Calculated properties

Within WC, Rb2As2Cl3F5 (P1, No. 1) (remark: doubtful: it includes the strain energy of another functional's geometry) is found to have an enthalpy of mixing ΔH_mix from the C2 end members RbAsF4 and RbAsCl4 of 0.982 meV atom⁻¹. Au4Si (I-42m, No. 121) (-4.5% uniaxial strain along [110], other dimensions held) was studied in r²SCAN+D3(BJ), where its near-Fermi-level density of states (DOS, window half-width ≈ 0.2 eV) equals 0.113 states/eV per atom, its E_strained − E_unstrained equals 17.88 meV atom⁻¹ and its stress along the uniaxial loading direction (positive for tension) equals -7.991 GPa. AgIr2Y2 (Immm, No. 71) was studied in PET-OMat-S (machine-learned potential), where its volume equals 21.0 Å^3/atom. Sr2NiCuSb2 (P-6m2) (+2.4% biaxial strain in the (0001) plane) was studied in MACE-MPA-0 (machine-learned potential), where its lowest optical phonon frequency at Γ (imaginary shown as negative) equals 62.44 cm-1. Al4PAs3 (Pmm2, No. 25) (-3% uniaxial strain along [001]) was studied in DFT (r2SCAN), where its volume equals 22.0 Å^3/atom. Zr4PdAu (Cmmm) was studied in AM05, where its near-Fermi-level density of states (DOS, window half-width ≈ 0.2 eV) equals 0.632 states/eV per atom. Within DFT (PBEsol), HfZrN2 (P63/mmc) is found to have a volume of 11.6 Å^3/atom. Ir3Ru3MoTi (P4mm, No. 99) was studied in HSEsol+SOC, where its near-Fermi-level density of states (DOS, window half-width ≈ 0.2 eV) equals 0.642 states/eV per atom.